We ran PBE+D4 on a Ga substitutional on Zn (Ga_Zn) (next to 4 S) in CdZnSSe (R3m) (1 out of 8) (remark: doubtful: it includes the strain energy of another functional's geometry) and found that its substitution energy is 1.05 eV.

We ran PBE0 on a neutral vacancy on the Ti sublattice (V_Ti) in rutile (titanium dioxide) (supercell of 24 atoms) and found that its theoretical gap between filled and empty levels is 2.152 eV, its net spin moment of the cell is 4 μB and its largest spin moment on one atom is 1.005 μB.

When the (11-20) AlB2N3 surface (P3m1) (8.2 Å thick) is calculated with PBEsol, the surface energy is 1.32 J/m2.

We ran PBE on a Se substitutional on As (Se_As) in GaAl2PAs2 (I-4m2) (10% Se doping) and found that its lattice constant a is 4.003 Å, its lattice constant c is 17.03 Å, its mean distance from the doped site to its 4 nearest neighbours is 2.573 Å and its change in volume per atom is 0.352 %.

We ran LDA on a free-standing 2D crystal of Sb2SeTe2 (R3m) (thickness of 2 layers) (remark: doubtful) and found that its ionization energy is 5.42 eV.

When a (11-20) film of TaN (about 10 Å thick, with V for the outermost Ta) is calculated with PBE (remark: doubtful), the largest spin moment on one atom is 0.949 μB.

We ran PBEsol on the (11-20) surface of ZrTaC2 (R-3m) (9.6 Å film) and found that its density of states within about 0.2 eV of the Fermi level is 0.380 states/eV per atom.

We ran optB88-vdW on a free-standing 2D crystal of CdTeMoO6 (P-421m) (thickness of 2 layers) and found that its mean electron mass is 1.10 m_e.